DFT results

When ordered In0.4Al0.6P (R3m) is calculated with PET-OMat-S (machine-learned potential), the bulk elastic modulus is 72 GPa.

When CuAgB2S4 (I-4) ((100) biaxial strain, ε_∥ = +2.4%, ε_⊥ = 0) is calculated with HLE17, the calculated E_g (direct) is 3.127 eV.

When Ca2AgGa (P4/mmm) is calculated with optB88-vdW, the formation enthalpy is -0.45 eV atom⁻¹.

When tetragonal SiS2 (I-42d) (-1.6% biaxial strain in the (001) plane) is calculated with PBE0-1/3, the calculated E_g (direct) is 5.575 eV, the ΔE vs. the undeformed cell is 1.134 meV per atom and the half-trace of the in-plane stress tensor (compression negative) is -0.455 GPa.